Computed values

orthorhombic BaCdSe₂ (#62) by r2SCAN+rVV10 -> magnetic moment per atom 0.0 Bohr magnetons per atom
rhombohedral YSc₂ (#166) by r2SCAN -> magnetic moment per atom 0.0 Bohr magnetons per atom
Ag2MgGeS4 (Pc) by HSE06 -> magnetic moment per atom 0.0 Bohr magnetons per atom
orthorhombic ZrSnSe₄ (#44) by HSE06 -> magnetic moment per atom 0.0 Bohr magnetons per atom
monoclinic CuGaO₃ (#12) by r2SCAN+U -> magnetic moment per atom 0.0 Bohr magnetons per atom
tetragonal LiCd₆ (#123) by r2SCAN -> magnetic moment per atom 0.0 Bohr magnetons per atom
rhombohedral Hf₂Te₃ (#148) by r2SCAN+rVV10 -> magnetic moment per atom 0.0 Bohr magnetons per atom
ZnBeTe2 (I-42d) by HSE06+D3 -> magnetic moment per atom 0.0 Bohr magnetons per atom
triclinic RbSb₂Se₄ (#2) by r2SCAN+rVV10 -> magnetic moment per atom 0.0 Bohr magnetons per atom
pyrochlore lanthanum hafnium oxide by r2SCAN -> magnetic moment per atom 0.0 Bohr magnetons per atom
monoclinic La₂Al₂Ge₃ (#12) by r2SCAN -> magnetic moment per atom 0.0 Bohr magnetons per atom
SrCaYRuO6 (Pc) by r2SCAN -> magnetic moment per atom 0.0 Bohr magnetons per atom
BaAl2Si2O8 (P-3) by r2SCAN -> magnetic moment per atom 0.0 Bohr magnetons per atom
monoclinic barium gallate (BaGa₂O₄) (#11) by r2SCAN -> magnetic moment per atom 0.0 Bohr magnetons per atom
Heusler ScCu₂Ga by r2SCAN -> magnetic moment per atom 0.0 Bohr magnetons per atom
triclinic Y₉U₅O₂₈ (#2) by HSE06 (remark: the magnetic order is undecided) -> magnetic moment per atom 0.0 Bohr magnetons per atom
trigonal Ti₂SiO₆ (#162) by B3LYP -> magnetic moment per atom 0.0 Bohr magnetons per atom
Sc2BiSe (P63/mmc) by r2SCAN -> magnetic moment per atom 0.0 Bohr magnetons per atom
rhombohedral strontium stannate (SrSnO₃) (#148) by r2SCAN -> magnetic moment per atom 0.0 Bohr magnetons per atom
monoclinic La₂Co₂Ge₂N (#12) by r2SCAN (remark: the magnetic order is undecided) -> magnetic moment per atom 0.3 Bohr magnetons per atom
rhombohedral potassium beryllium fluoroborate (KBe₂(BO₃)F₂) (#155) by r2SCAN+rVV10 -> magnetic moment per atom 0.0 Bohr magnetons per atom
cubic Rh₃SnB (#221) by r2SCAN -> magnetic moment per atom 0.0 Bohr magnetons per atom
cubic HfMo₂ (#227) by r2SCAN -> magnetic moment per atom 0.0 Bohr magnetons per atom
spherocobaltite (cobalt(II) carbonate) by r2SCAN -> magnetic moment per atom 0.0 Bohr magnetons per atom